Relaxed structures from a DFT study of the Al vacancy at the perfect basal screw dislocation in AlN (P63mc)

They can include metastable forms and reference structures, such as a clean host or a free molecule. Learned potentials proposed many of the starting structures, and made any amorphous part.

The defect in the perfect supercell (Al287N288, charge -2, net moment 1 μB), relaxed in r2SCAN:
575
Lattice="16.144 -14.9349 0 16.144 14.9349 0 0 0 12.4276" pbc="T T T"
N 17.929 -12.701 0.014
N 14.338 -10.545 0.001
N 19.791 -10.531 0.003
Al 17.938 -10.134 0.001
Al 12.55 -9.969 -0.001
N 12.542 -8.066 0
N 17.938 -8.125 0.001
N 23.329 -8.07 0
Al 8.958 -7.479 0
Al 14.341 -7.485 -0.001
Al 19.72 -7.526 0
N 8.96 -5.581 0
N 14.341 -5.582 0
N 19.731 -5.603 0
N 25.121 -5.583 0
Al 7.162 -4.983 0
Al 12.549 -4.995 0
Al 17.937 -5.019 0
Al 23.326 -4.999 0
N 7.167 -3.088 0.001
N 12.552 -3.095 0.001
N 17.938 -3.109 0
N 23.323 -3.097 -0.001
Al 8.955 -2.496 0.001
Al 14.348 -2.517 0
Al 19.731 -2.521 0
Al 3.582 -2.439 0.001
N 3.778 -0.649 0.018
N 8.972 -0.599 0.001
N 14.351 -0.614 0
N 19.73 -0.618 0
N 25.108 -0.606 -0.001
Al 7.159 -0.015 0.002
Al 12.556 -0.021 0
Al 17.937 -0.029 0
Al 23.317 -0.022 -0.001
N 7.183 1.892 0.002
N 12.561 1.88 0.001
N 17.938 1.871 0
N 23.314 1.878 -0.001
Al 3.57 2.455 0.006
Al 8.968 2.473 0.001
Al 14.353 2.466 0
Al 19.73 2.463 0
Al 25.108 2.473 -0.001
N 8.981 4.376 0.001
N 14.355 4.365 0
N 19.73 4.359 0
N 25.104 4.372 0
Al 7.18 4.96 0.001
Al 12.562 4.959 0
Al 17.938 4.954 0
Al 23.313 4.96 -0.001
N 17.938 6.847 0
N 12.562 6.857 0
N 23.312 6.856 0
Al 19.729 7.448 -0.001
Al 8.976 7.451 0
N 14.353 9.338 -0.001
N 19.732 9.335 0
Al 17.044 -12.439 1.546
Al 17.045 -7.523 1.542
Al 20.629 -5.012 1.55
Al 4.484 -0.009 1.532
Al 31.366 0.02 1.524
Al 15.253 9.94 1.549
N 15.245 11.827 1.547
Al 17.058 12.413 1.529
N 15.23 -13.029 1.554
N 11.648 -10.555 1.554
N 17.004 -10.513 1.61
Al 15.235 -9.96 1.561
Al 20.641 -9.97 1.553
N 9.854 -8.07 1.554
N 15.229 -8.057 1.555
N 20.641 -8.063 1.563
Al 11.649 -7.481 1.554
Al 22.428 -7.486 1.554
N 6.275 -5.59 1.554
N 11.65 -5.58 1.554
N 17.039 -5.601 1.552
N 22.43 -5.583 1.553
Al 9.855 -4.989 1.553
Al 15.247 -5.01 1.553
Al 26.019 -4.993 1.552
N 4.484 -3.113 1.565
N 9.86 -3.091 1.554
N 15.246 -3.104 1.554
N 20.63 -3.105 1.552
N 26.013 -3.093 1.553
Al 6.258 -2.482 1.553
Al 11.652 -2.505 1.553
Al 17.04 -2.521 1.552
Al 22.424 -2.514 1.553
Al 27.811 -2.499 1.55
N 6.317 -0.591 1.583
N 11.661 -0.605 1.554
N 17.041 -0.618 1.553
N 22.42 -0.613 1.553
N 27.796 -0.6 1.55
Al 9.863 -0.014 1.554
Al 15.247 -0.027 1.553
Al 20.627 -0.028 1.553
Al 26.009 -0.015 1.551
N 4.502 1.902 1.569
N 9.873 1.887 1.555
N 15.249 1.874 1.554
N 20.626 1.873 1.553
N 26.002 1.886 1.553
Al 6.28 2.476 1.557
Al 11.663 2.471 1.554
Al 17.042 2.463 1.553
Al 22.419 2.467 1.553
Al 27.8 2.478 1.551
N 6.299 4.382 1.561
N 11.668 4.371 1.554
N 17.043 4.36 1.554
N 22.418 4.365 1.553
Al 9.873 4.963 1.554
Al 15.251 4.957 1.553
Al 20.625 4.956 1.553
Al 26.002 4.964 1.553
N 20.625 6.85 1.554
N 9.876 6.864 1.554
N 15.251 6.853 1.554
Al 11.668 7.453 1.553
Al 17.045 7.451 1.551
Al 22.416 7.452 1.553
N 17.045 9.342 1.551
N 11.667 9.352 1.553
Al 20.622 9.946 1.552
N 0.783 -0.671 1.75
N 17.944 -13.026 3.116
Al 14.347 -12.451 3.105
N 14.33 -10.55 3.115
N 19.735 -10.543 3.112
Al 12.546 -9.968 3.109
Al 17.935 -9.96 3.117
N 12.544 -8.066 3.108
N 17.943 -8.057 3.118
N 23.331 -8.067 3.11
Al 8.959 -7.48 3.107
Al 14.343 -7.482 3.108
Al 19.736 -7.486 3.109
N 8.961 -5.582 3.108
N 14.342 -5.58 3.11
N 19.735 -5.582 3.109
N 25.121 -5.581 3.107
Al 7.165 -4.986 3.105
Al 12.549 -4.995 3.107
Al 17.936 -5.012 3.103
Al 23.325 -4.997 3.106
N 7.173 -3.092 3.108
N 12.552 -3.094 3.107
N 17.937 -3.105 3.106
N 23.323 -3.096 3.107
N 28.706 -3.09 3.104
Al 3.59 -2.494 3.099
Al 8.961 -2.498 3.108
Al 14.348 -2.514 3.106
Al 19.732 -2.52 3.105
Al 25.118 -2.506 3.106
N 3.607 -0.597 3.119
N 8.985 -0.6 3.116
N 14.351 -0.612 3.107
N 19.73 -0.617 3.106
N 25.11 -0.606 3.106
N 30.482 -0.594 3.102
Al 1.835 0.023 3.11
Al 7.187 -0.005 3.116
Al 12.557 -0.02 3.107
Al 17.937 -0.029 3.106
Al 23.318 -0.021 3.106
Al 28.697 -0.008 3.104
N 7.191 1.897 3.116
N 12.562 1.881 3.108
N 17.938 1.872 3.107
N 23.314 1.879 3.106
N 28.69 1.892 3.107
Al 3.593 2.487 3.099
Al 8.976 2.478 3.11
Al 14.354 2.467 3.107
Al 19.73 2.464 3.106
Al 25.109 2.473 3.106
N 8.984 4.38 3.111
N 14.356 4.366 3.107
N 19.73 4.362 3.107
N 25.104 4.373 3.107
Al 7.185 4.965 3.11
Al 12.563 4.962 3.107
Al 17.938 4.957 3.107
Al 23.312 4.961 3.107
N 12.564 6.86 3.107
N 17.937 6.852 3.107
N 23.311 6.858 3.108
Al 19.73 7.448 3.107
Al 8.978 7.453 3.107
Al 14.358 7.453 3.107
N 14.356 9.348 3.108
N 19.732 9.337 3.11
Al 12.567 9.947 3.105
Al 17.942 9.941 3.105
N 17.945 11.827 3.106
Al 14.364 12.442 3.095
Al 31.401 -0.007 4.649
N 15.245 -13.039 4.657
Al 17.044 -12.45 4.66
N 11.646 -10.557 4.662
N 17.036 -10.547 4.671
Al 15.243 -9.97 4.66
Al 20.632 -9.969 4.661
N 9.855 -8.07 4.661
N 15.241 -8.066 4.661
N 20.637 -8.065 4.665
Al 11.65 -7.481 4.661
Al 17.039 -7.484 4.662
Al 22.429 -7.484 4.661
N 6.274 -5.584 4.661
N 11.651 -5.581 4.661
N 17.036 -5.581 4.663
N 22.428 -5.582 4.661
Al 9.856 -4.99 4.661
Al 15.242 -4.999 4.661
Al 20.631 -5 4.66
Al 26.019 -4.992 4.66
N 4.485 -3.091 4.663
N 9.863 -3.092 4.662
N 15.245 -3.097 4.661
N 20.631 -3.098 4.661
N 26.015 -3.092 4.659
Al 6.274 -2.496 4.66
Al 11.655 -2.505 4.661
Al 17.04 -2.517 4.659
Al 22.425 -2.511 4.66
Al 27.813 -2.499 4.658
N 0.908 -0.592 4.656
N 6.29 -0.597 4.668
N 11.666 -0.606 4.663
N 17.041 -0.615 4.66
N 22.42 -0.611 4.659
N 27.799 -0.6 4.658
Al 4.494 -0.004 4.662
Al 9.871 -0.012 4.665
Al 15.248 -0.025 4.66
Al 20.627 -0.026 4.659
Al 26.009 -0.015 4.659
N 4.492 1.9 4.663
N 9.876 1.889 4.664
N 15.25 1.875 4.66
N 20.625 1.874 4.66
N 26.002 1.885 4.66
Al 6.282 2.481 4.662
Al 11.666 2.474 4.662
Al 17.042 2.464 4.66
Al 22.418 2.468 4.659
Al 27.799 2.477 4.66
N 6.287 4.384 4.663
N 11.67 4.373 4.662
N 17.043 4.362 4.66
N 22.417 4.366 4.66
Al 9.876 4.966 4.662
Al 15.252 4.96 4.66
Al 20.625 4.958 4.661
Al 26.001 4.965 4.66
N 9.877 6.866 4.661
N 15.251 6.856 4.661
N 20.625 6.853 4.662
Al 11.67 7.456 4.66
Al 17.044 7.453 4.66
Al 22.415 7.454 4.66
N 17.044 9.347 4.661
N 11.668 9.354 4.66
Al 20.623 9.949 4.659
Al 15.256 9.951 4.658
N 15.252 11.849 4.655
Al 17.052 12.445 4.651
N 17.941 -13.034 6.211
Al 14.352 -12.459 6.214
N 14.34 -10.555 6.213
N 19.736 -10.549 6.215
Al 12.55 -9.971 6.213
Al 17.938 -9.97 6.217
N 12.547 -8.068 6.214
N 17.939 -8.065 6.215
N 23.33 -8.067 6.215
Al 8.959 -7.48 6.214
Al 14.345 -7.485 6.215
Al 19.734 -7.486 6.215
N 8.961 -5.582 6.214
N 14.343 -5.582 6.214
N 19.733 -5.582 6.214
N 25.121 -5.581 6.213
Al 7.166 -4.987 6.215
Al 12.549 -4.995 6.215
Al 17.937 -5.002 6.215
Al 23.326 -4.997 6.214
N 7.174 -3.09 6.216
N 12.554 -3.095 6.215
N 17.938 -3.099 6.214
N 23.323 -3.096 6.213
N 28.707 -3.089 6.212
Al 3.587 -2.491 6.216
Al 8.963 -2.5 6.215
Al 14.348 -2.511 6.215
Al 19.732 -2.515 6.214
Al 25.118 -2.505 6.213
N 3.598 -0.593 6.213
N 8.976 -0.6 6.216
N 14.353 -0.61 6.214
N 19.731 -0.614 6.213
N 25.107 -0.606 6.21
N 30.496 -0.594 6.206
Al 1.802 -0.001 6.213
Al 7.177 -0.008 6.218
Al 12.56 -0.018 6.215
Al 17.937 -0.028 6.214
Al 23.316 -0.02 6.212
Al 28.706 -0.011 6.212
N 7.184 1.894 6.216
N 12.563 1.881 6.215
N 17.937 1.872 6.214
N 23.313 1.879 6.213
N 28.694 1.891 6.212
Al 3.59 2.481 6.217
Al 8.973 2.478 6.216
Al 14.355 2.468 6.214
Al 19.73 2.464 6.214
Al 25.107 2.474 6.212
N 8.979 4.379 6.215
N 14.357 4.367 6.214
N 19.73 4.362 6.214
N 25.102 4.373 6.213
Al 7.181 4.966 6.216
Al 12.565 4.964 6.214
Al 17.938 4.958 6.214
Al 23.311 4.962 6.213
N 12.566 6.863 6.214
N 17.938 6.853 6.213
N 23.311 6.86 6.214
Al 8.978 7.454 6.214
Al 14.359 7.457 6.214
Al 19.729 7.454 6.214
N 19.731 9.348 6.214
N 14.358 9.354 6.213
Al 12.568 9.949 6.214
Al 17.938 9.952 6.215
N 17.938 11.845 6.212
Al 14.363 12.444 6.214
N 0.905 -0.589 7.738
N 15.242 -13.041 7.765
Al 17.045 -12.461 7.774
N 11.645 -10.556 7.763
N 17.036 -10.553 7.758
Al 15.244 -9.975 7.768
Al 20.63 -9.973 7.771
N 9.855 -8.07 7.767
N 15.241 -8.068 7.766
N 20.637 -8.067 7.765
Al 11.65 -7.482 7.767
Al 17.039 -7.487 7.769
Al 22.428 -7.485 7.768
N 6.274 -5.584 7.768
N 11.651 -5.581 7.767
N 17.036 -5.583 7.766
N 22.428 -5.583 7.767
Al 9.856 -4.99 7.769
Al 15.243 -5 7.768
Al 20.631 -5.001 7.768
Al 26.019 -4.992 7.767
N 4.484 -3.091 7.766
N 9.863 -3.092 7.769
N 15.245 -3.098 7.768
N 20.631 -3.099 7.767
N 26.014 -3.093 7.766
Al 6.271 -2.494 7.771
Al 11.655 -2.506 7.768
Al 17.04 -2.518 7.769
Al 22.425 -2.511 7.767
Al 27.812 -2.498 7.767
N 6.284 -0.596 7.764
N 11.665 -0.606 7.767
N 17.041 -0.616 7.768
N 22.42 -0.611 7.766
N 27.79 -0.6 7.757
Al 4.48 -0.006 7.78
Al 9.869 -0.012 7.768
Al 15.248 -0.025 7.769
Al 20.627 -0.026 7.767
Al 26.005 -0.014 7.763
Al 31.401 -0.013 7.776
N 4.49 1.898 7.768
N 9.875 1.888 7.767
N 15.25 1.875 7.768
N 20.626 1.873 7.767
N 26 1.886 7.764
Al 6.278 2.479 7.77
Al 11.665 2.473 7.768
Al 17.042 2.464 7.767
Al 22.418 2.468 7.767
Al 27.797 2.478 7.764
N 6.287 4.383 7.767
N 11.67 4.373 7.766
N 17.043 4.361 7.767
N 22.417 4.366 7.767
Al 9.875 4.965 7.767
Al 15.252 4.959 7.767
Al 20.625 4.958 7.767
Al 26 4.965 7.766
N 9.877 6.865 7.767
N 15.251 6.855 7.766
N 20.625 6.853 7.766
Al 11.67 7.455 7.767
Al 17.044 7.453 7.768
Al 22.415 7.455 7.768
N 17.043 9.345 7.765
N 11.668 9.353 7.766
Al 15.256 9.954 7.77
Al 20.622 9.95 7.771
N 15.251 11.849 7.768
Al 17.052 12.455 7.78
N 17.94 -13.035 9.313
Al 14.346 -12.459 9.322
N 14.33 -10.553 9.312
N 19.735 -10.549 9.319
Al 12.547 -9.97 9.318
Al 17.933 -9.973 9.317
N 12.544 -8.067 9.319
N 17.942 -8.064 9.313
N 23.331 -8.068 9.319
Al 8.958 -7.48 9.321
Al 14.344 -7.486 9.321
Al 19.734 -7.49 9.321
N 8.961 -5.582 9.321
N 14.342 -5.582 9.319
N 19.734 -5.585 9.319
N 25.121 -5.582 9.32
Al 7.164 -4.985 9.324
Al 12.549 -4.996 9.321
Al 17.936 -5.013 9.325
Al 23.325 -4.998 9.321
N 7.171 -3.091 9.323
N 12.552 -3.095 9.322
N 17.937 -3.106 9.322
N 23.323 -3.097 9.32
N 28.703 -3.092 9.318
Al 3.581 -2.49 9.331
Al 8.959 -2.498 9.323
Al 14.348 -2.514 9.323
Al 19.732 -2.52 9.322
Al 25.118 -2.506 9.319
N 3.593 -0.598 9.316
N 8.979 -0.6 9.316
N 14.351 -0.612 9.322
N 19.731 -0.618 9.321
N 25.108 -0.606 9.318
N 30.451 -0.591 9.301
Al 7.178 -0.006 9.319
Al 12.557 -0.02 9.322
Al 17.938 -0.029 9.322
Al 23.317 -0.021 9.32
Al 28.689 -0.006 9.313
N 7.187 1.896 9.317
N 12.561 1.88 9.321
N 17.938 1.871 9.321
N 23.314 1.878 9.32
N 28.683 1.895 9.316
Al 3.582 2.474 9.334
Al 8.973 2.477 9.321
Al 14.353 2.467 9.321
Al 19.73 2.463 9.321
Al 25.108 2.473 9.319
N 8.982 4.378 9.319
N 14.356 4.365 9.32
N 19.73 4.361 9.32
N 25.104 4.373 9.32
Al 7.184 4.963 9.321
Al 12.563 4.961 9.321
Al 17.938 4.955 9.32
Al 23.312 4.961 9.32
N 17.937 6.849 9.319
N 12.564 6.859 9.32
N 23.311 6.858 9.32
Al 19.729 7.449 9.321
Al 8.977 7.452 9.321
Al 14.358 7.452 9.32
N 14.356 9.345 9.318
N 19.732 9.337 9.319
Al 12.569 9.948 9.321
Al 17.94 9.949 9.323
N 17.945 11.824 9.315
Al 14.364 12.453 9.331
Al 1.782 -0.011 9.361
N 0.787 -0.65 10.719
N 17.007 -10.53 10.827
N 15.224 -13.034 10.868
Al 17.045 -12.478 10.892
N 11.647 -10.555 10.873
Al 15.239 -9.97 10.866
Al 20.639 -9.974 10.876
N 9.854 -8.07 10.874
N 15.231 -8.063 10.873
N 20.64 -8.065 10.867
Al 11.649 -7.482 10.873
Al 17.045 -7.525 10.887
Al 22.427 -7.487 10.874
N 6.275 -5.59 10.875
N 11.65 -5.581 10.874
N 17.039 -5.603 10.876
N 22.43 -5.583 10.874
Al 9.855 -4.989 10.875
Al 15.247 -5.011 10.875
Al 20.629 -5.013 10.878
Al 26.019 -4.993 10.873
N 4.482 -3.111 10.866
N 9.86 -3.091 10.876
N 15.246 -3.104 10.874
N 20.63 -3.106 10.875
N 26.012 -3.094 10.873
Al 6.255 -2.481 10.877
Al 11.652 -2.505 10.875
Al 17.04 -2.521 10.876
Al 22.424 -2.515 10.874
Al 27.811 -2.5 10.871
N 6.304 -0.59 10.854
N 11.661 -0.606 10.875
N 17.041 -0.618 10.875
N 22.42 -0.613 10.873
N 27.79 -0.601 10.87
Al 4.458 -0.012 10.908
Al 9.861 -0.014 10.875
Al 15.247 -0.027 10.875
Al 20.627 -0.028 10.874
Al 26.006 -0.015 10.872
Al 31.41 -0.009 10.863
N 4.495 1.899 10.869
N 9.872 1.887 10.874
N 15.249 1.874 10.875
N 20.626 1.872 10.874
N 26 1.886 10.873
Al 6.274 2.472 10.875
Al 11.662 2.471 10.875
Al 17.042 2.463 10.874
Al 22.419 2.467 10.874
Al 27.799 2.478 10.872
N 6.298 4.38 10.87
N 11.668 4.371 10.874
N 17.043 4.36 10.874
N 22.418 4.365 10.874
Al 9.873 4.963 10.875
Al 15.251 4.956 10.874
Al 20.625 4.956 10.874
Al 26.001 4.965 10.874
N 20.625 6.849 10.873
N 9.875 6.864 10.874
N 15.25 6.851 10.873
Al 17.044 7.448 10.874
Al 11.668 7.453 10.874
Al 22.415 7.453 10.875
N 17.043 9.335 10.872
N 11.667 9.351 10.873
Al 15.255 9.946 10.874
Al 20.621 9.948 10.875
N 15.238 11.822 10.877
Al 17.045 12.493 10.877
Al 14.354 -12.449 12.419
N 28.7 -3.093 12.426
Al 25.118 -2.506 12.426
N 30.473 -0.6 12.419
Al 28.698 -0.008 12.419
N 28.69 1.894 12.426
Al 14.356 7.448 12.426
Al 12.567 9.945 12.426
Al 17.943 9.952 12.419
N 17.942 11.83 12.419
Al 14.361 12.438 12.419
